Compound	Space group	System	Functional	Remark	Result
YF₃(010) facet	-	reaction Y* + 3 F* + 2 Hhfac(g) → Y vacancy + YF(hfac)2(g) + 2 HF(g) at a top Y atom (originally bonded to 8 F), periodic surface cell, 1.66 nm² in area	rev-vdW-DF2//r2SCAN+rVV10	r2SCAN+rVV10 missed its lab check on which materials etch	energy change of the overall reaction per etched atom 4.39 eV
wurtzite Al₀.₆₇Sc₀.₃₃N with Ti on 8.33% of the cation sites and C on 8.33% of the anion sites	-	zero pressure, one Al₂₈Sc₁₆Ti₄C₄N₄₄ SQS	HSE06	not checked against measurements	cell parameter a 3.307 angstrom; c-axis length 4.939 angstrom
C_Al in RhAl(110) (Al/Rh-terminated, site depth 4.3 Å)	-	C does not stay on-site when relaxed	rev-vdW-DF2	-	z(C) − z(top atoms of clean surface) -3.49 angstrom; off-site displacement of C 1.19 angstrom; distance between C and the closest Rh atom 1.98 angstrom; distance between C and the closest Al atom 2.11 angstrom; Bader charge on C -0.73 e; largest host-lattice atomic displacement u_max 0.30 angstrom
reaction Si2H6* → SiH3SiH2* + H* on Si-terminated ZrSi2(021) (axes c < a < b)	-	-	harmonic transition-state theory on rev-vdW-DF2	this method missed its lab check on barriers; a pose with a barely broken bond is lower	log10(kf/s⁻¹) at 200 °C 12.1; log10(kf/s⁻¹) at 300 °C 12.2; log10(kf/s⁻¹) at 400 °C 12.2
OH-terminated amorphous SiO₂ (4.1 OH nm⁻²)	-	reaction O-[C3H9Si]* + TaCl5 → O-TaCl4* + [C3H9Si]Cl at a full inhibitor layer of (dimethylamino)trimethylsilane (bound by SiMe3(NMe2) + H* → SiC3H9* + C2H7N; 2.8 per nm²), less one molecule per cell,, 1.45 nm² supercell, gas pressure 10 Pa	transition-state theory on optB88-vdW//r2SCAN+rVV10	not checked against measurements; one patch of a glass that a learned potential made; the slab has a lower form; with estimated vibrations	log10 of the net rate per site in s⁻¹ at 250 °C, ignoring competing reactions -8.0; log10 of the net rate per site in s⁻¹ at 400 °C, ignoring competing reactions -6.3; log10 of the net rate per site in s⁻¹ at 550 °C, ignoring competing reactions -5.3
wurtzite AlN with Mg on 12.5% of the cation sites and compensating vacancies on 4.17% of the N sites	-	zero pressure, one Al₄₂Mg₆N₄₆ SQS	PBEsol	not checked against measurements	cell parameter a 3.156 angstrom; c-axis length 5.012 angstrom
corundum (alumina)	-	La at the Al position, charge +2, spin 1, about C1 symmetry, nucleus: Al with 6 O at 1.84 to 1.98 Å, 1.88 Å from the atom with the most spin	r2SCAN on HSE06 geometries	the sign means little, as η is near 1	²⁷Al quadrupolar coupling constant 1.43 MHz
(NH₂ + H)/AlN(101̄0) at full coverage (one NH₂ atop each surface Al, one H atop each surface N)	-	band of the bend of NH bonded to three Al (the higher in wavenumber of 2 such; 2 modes per cell) at the reacting site before the step N-H* + HfCl4 → N-HfCl3* + HCl, computational cell 0.9 nm² in area	HSE06-D3(BJ)	not checked against measurements	IR intensity per cell with the field normal to the surface 0.1 km/mol
fluorinated (1̄11)-oriented slab of monoclinic HfO₂ with 18.3 × 10¹⁴ fluorine atoms per cm²	-	reaction Hf(CO)2* + 4 F* → Hf vacancy + HfF4(CO)2(g) at a top Hf atom (originally bonded to already come out onto the surface, 6.3 Å from its site, and has 6 F), with surface reconstruction, 1.31 nm² surface cell	r2SCAN+rVV10	not checked against measurements; the surface has many rebuilt forms, and lower ones may exist; the surface is metastable, as it has a lower form	E_des of the etch product 3.08 eV
an isolated pair of neutral I and Ir atoms	-	lowest electronic state found, head-on collision, by centre-of-mass energy	scalar-relativistic Hartree-Fock	not checked against measurements; lacks spin-orbit coupling, which matters here	closest-approach distance at 1 eV 2.074 angstrom; closest-approach distance at 3 eV 1.996 angstrom; closest-approach distance at 10 eV 1.790 angstrom; closest-approach distance at 30 eV 1.556 angstrom; closest-approach distance at 100 eV 1.281 angstrom
(100) surface of HfF₄ with one extra HfF₄ unit	-	reaction Hf* + 4 F* + 2 HBr(g) → HfF2Br2(g) + 2 HF(g) at the added Hf atom (originally bonded to 6 F), periodic surface cell, 1.52 nm² in area	ωB97M-V//r2SCAN+rVV10	r2SCAN+rVV10 missed its lab check on which materials etch	energy change of the overall reaction per etched atom 2.53 eV
Au₂Be	I4/mmm	(111) single crystal, in-plane transport perpendicular to [11̄0], fully diffuse surface scattering (p = 0)	r2SCAN + a Boltzmann size-effect model	not checked against measurements; its bulk resistivity comes from a calculation that missed its lab check	295 K resistivity of a 5 nm-thick film 15.4 uOhm cm; 295 K resistivity of a 10 nm-thick film 11.9 uOhm cm; 295 K resistivity of a 20 nm-thick film 10.0 uOhm cm
free-standing wz-GaN(0001) (bulk space group P6_3mc, thickness of 2 cation layers)	-	(2×2) cell, F⁻(ads) on the + face, H⁺(ads) on the − face, 3 of each per 35 Å²	HSE06 on r2SCAN+rVV10 geometries	not checked against measurements; sensitive to the arrangement of H; the k-mesh can miss a band edge	electron affinity χ of the positively poled surface, referenced to the bulk conduction band minimum 4.69 eV; bulk-referenced electron affinity (negative polarization face) 1.70 eV
Rh2As	Fm-3m	(001) top surface, current along [110], single crystal with fully diffuse surfaces	r2SCAN + a Boltzmann size-effect model	not checked against measurements; its bulk resistivity comes from a calculation that missed its lab check	resistivity of a 5 nm wide square wire at 295 K 25.9 uOhm cm; resistivity of a 10 nm wide square wire at 295 K 15.0 uOhm cm; resistivity of a 20 nm wide square wire at 295 K 9.54 uOhm cm
a-In-Zn-O (cation ratio In:Zn = 5:1)	-	In atom (bonded to 6 O; 1.99 Å from the defect) at an O vacancy (charge +2; the missing O was bonded to 3 In; nearest metals In at 2.0 Å, In at 2.3 Å, In at 2.7 Å, In at 3.2 Å and In at 3.3 Å)	LAK on r2SCAN geometries	such values missed their lab check, which had only other elements; a learned potential made the glass	nuclear quadrupole interaction constant C_Q(¹¹⁵In) -193 MHz
interstitial H in amorphous In-Ga-Zn-O with an In:Ga:Zn atomic ratio of 10:1:1	-	simulation cell of 177 atoms, sample ID 1	DD-PBE0	a learned potential made the glass; the activation energy is too high, to judge by measurements; the highest saddle's energy is only estimated	migration energy for long-range transport measured from the global-minimum site, charge state +1 1.74 eV